Computed values

- AuLi7O4 in R-3m: PBE0@PBE calculated band gap 4.62 eV
- Sc2GaAlO6 in P-6m2, -3% biaxial strain in the (0001) plane: GW (G₀W₀@PBE) calculated smallest direct gap 5.666 eV
- NaCaNbBiO6 in F-43m: revPBE density of states within about 0.2 eV of the Fermi level 0.171 states/eV per atom
- Mn6PtAl2 in P-62m, at 15 GPa: DFT-PBEsol (remark: doubtful) calculated band gap 0.00 eV
- AgFeVF6 in P42nm: DFT-r2SCAN largest spin moment on one atom 3.730 μB
- Ti2GaAl in P4/mmm, +2.25% biaxial strain in the (001) plane: DFT (LDA) density of states within about 0.2 eV of the Fermi level 0.788 states/eV per atom, energy relative to the unstrained cell 9.046 meV/atom, mean in-plane stress, positive in tension 3.851 GPa
- Sn5SiGe6 in P3m1, -3% biaxial strain in the (11-20) plane, other dimensions held: DFT (LDA) (remark: doubtful) energy relative to the unstrained cell 23.00 meV/atom
- rhombohedral potassium hexafluoroarsenate: GW (G₀W₀@PBE) calculated band gap 9.68 eV